Computed values

Compound	System	Method	Remark	Work function [eV]
TaSe2	2D form, bilayer, one layer rotated by 180°, Se directly above Se	DFT-LDA	-	5.67
VS2	2D form, two stacked monolayers, same orientation, sulfur above deeper-lying sulfur	DFT-LDA	-	5.78
CoTe2	sheet, two layers, turned 180°, Te over Te	MS2	-	5.20
NbS2	sheet, two layers, parallel, S over Nb	PBE+D3(BJ)	-	5.35
Al2GeI2	2D form, bilayer, one layer rotated by 180°, I directly above I	DFT-LDA	-	4.80
TaS2	2D form, bilayer, 180° twist, S on top of Ta	DFT-LDA	-	5.32
In2Te3	2D form, bilayer, one layer rotated by 180°, Te directly above Te	PBEsol+D3	-	5.34
PtSeTe	2D form, bilayer, one layer rotated by 180°, Te directly above Te	DFT-LDA	doubtful	5.16
HfSeTe	2D form, parallel bilayer, Te-on-Se stacking	GGA-PBE	doubtful	4.83
NbSe2	sheet	DFT-LDA	-	5.78
ZrSeTe	2D form	rSCAN	doubtful	4.97
B2S2Te	sheet	DFT-LDA	-	3.79